Simulation summary

We ran DFT (r2SCAN) on a neutral Co-on-Ni antisite in NiCo2Te4 (I41/amd) (28-atom cell) and found that its DOS near EF (about ±0.4 eV) is 0.505 states/eV per atom.

We ran LAK on Bi2O6ScY (P1) and found that its formation enthalpy is -2.62 eV atom⁻¹.

We ran vdW-DF2 on AuBiCa2 (110) (Fm-3m) (slab thickness = 5.3 Å) and found that its conduction band minimum below the vacuum level is 3.60 eV.

When Cs2I6U (10-10) (P-3m1) (slab thickness = 14.3 Å) is calculated with DFT (r2SCAN), the largest on-site spin moment is 2.072 μ_B.

We ran PET-MAD-S 1.6 (machine-learned potential) on BaRuY3 (001) (Pmma) (slab thickness = 19.9 Å) and found that its γ_surf is 0.55 J/m2.

When ordered PdSe0.5Te0.75S0.75 (P1) is calculated with r²SCAN+rVV10, the calculated energy band gap is 0.00 eV.

When calcium at the sodium position (Ca_Na) in CrF6Na (Fm-3m) (1 out of 4) is calculated with r²SCAN+rVV10, the spin polarization around the Fermi energy is 100 %, the total spin moment ms of the cell is 5 μ_B and the largest on-site spin moment is 1.229 μ_B.

We ran DFT (r2SCAN) on magnesium at the platinum position (Mg_Pt) in L1₂-ordered AgPt3 (1 out of 24) and found that its DOS near EF (about ±0.4 eV) is 0.784 states/eV per atom.

When Cu2MgSe3SiTe (Cm) is calculated with DFT-LDA, the electron effective mass m* is 0.10 m0.

We ran DFT (r2SCAN) on TiNbFe4 (P-3m1) (remark: doubtful) and found that its net spin moment is 1.13 Bohr magnetons per atom.

When a neutral vacant copper site (Va_Cu) in Al4CuNi (P-3m1) (24-atom supercell) is calculated with hybrid DFT (HSE06), the DOS near EF (about ±0.4 eV) is 0.282 states/eV per atom.

When Ag4InPd2Sb (Immm) is calculated with DFT (r2SCAN), the formation enthalpy is -0.11 eV atom⁻¹.